Tl3CuBr9 (Cc, No. 9) by r2SCAN+U+rVV10 -> shortest Cu–Br bond length 2.39 Å, shortest Tl–Br bond length 2.53 Å
Ba2RhBi6 (P-3m1) by r2SCAN+rVV10 -> CIE L* 82, CIELAB a* (+ red, − green) 1, CIELAB b* 5, chroma in the CIE L*a*b* colour space 5
RbS2IO8 (C2/m, No. 12) by r2SCAN shifted to the HSE06 gap -> energy at which direct absorption first reaches 1 per micrometre 4.49 eV, calculated onset–gap separation (E_onset − E_gap) 0.32 eV, energy at which direct absorption first reaches 10 per micrometre 4.60 eV, α_direct at λ = 589 nm 0.00 per μm, ideal solar cell efficiency for a 0.5 μm thick absorber with direct absorption only 0.0 %
YbRu2 (P63/mmc, No. 194) by r²SCAN -> DOS at E_F with SOC 2.35 per eV per atom
LaMg4Ag2 (P42/mnm) by r²SCAN -> CIE L* 87, CIELAB a* (+ red, − green) -1, CIELAB b* 5, chroma in the CIE L*a*b* colour space 5
Tl2SiS3 (C2/m, No. 12) by r2SCAN+rVV10 -> calculated direct band gap with SOC 1.99 eV [measured: Tl2SiS3 (P-1): band gap 2.6 eV]
K2(NO2)(NO3) (P1) by r²SCAN -> enthalpy of formation -1.01 eV per atom
Pr2Sm3NpN6 (C2/m) by r²SCAN -> enthalpy of formation -1.66 eV per atom
La3In7 (Cmmm, No. 65) by r²SCAN -> rigidity modulus 25.6 GPa, elastic modulus 65.2 GPa, Poisson's ratio 0.27, mass per unit volume 7.31 g/cc, bulk modulus (K) 47.6 GPa, A_U 0.28
AuPSe (Pca21) by r2SCAN+rVV10 shifted to the HSE06 gap -> real part of the refractive index for E ∥ a at 589 nm 3.44, b-axis refractive index at 589 nm 5.73, n_c(589 nm) 6.09
CaCu4In (F-43m, No. 216) by r²SCAN -> unscreened intraband plasma energy 5.07 eV, lowest plasmon frequency 9.76 eV, localised surface plasmon Q factor (−ε_1/ε_2) for 633 nm light 0.27, total solar absorptance of an opaque surface 39 %, light transmittance τ_v of a 10 nm layer 18 %, average interband ε₂ between 800 and 2500 nm 14
Y3ScNi8 (R3m, No. 160) by r²SCAN -> enthalpy of formation -0.39 eV per atom
RbLaTe4 (P4/nbm) by r2SCAN+rVV10 shifted to the HSE06 gap -> ordinary refractive index at 589 nm 4.53, n_c(589 nm) 2.75
LiBiBr4 (C2/m, No. 12) by r2SCAN+rVV10 -> m_e* along b 0.24 m_0, m_e* (8° from c*) 0.66 m_0, effective mass of electrons at an angle of 8° to the crystallographic a axis 1.5 m_0
stannite CZGS by r²SCAN -> second-order elastic constant C11 114 GPa, second-order elastic constant C12 69.1 GPa, second-order elastic constant C13 67.8 GPa, second-order elastic constant C33 114 GPa, second-order elastic constant C44 51.4 GPa, second-order elastic constant C66 51.5 GPa
HfTi3Al3 (P63/m, No. 176) by r²SCAN -> density of electronic states at ε_F 0.48 per eV per atom